First-principles data

Within r2SCAN, Mn5Al (Cmmm) is found to have a shear modulus of 64 GPa and a Young's modulus of 149 GPa.